Computed values

La2Ag3Zn2 in Cmcm, No. 63 by r²SCAN => permittivity at 633 nm (ε1) -8.0, permittivity at 633 nm (ε2) 14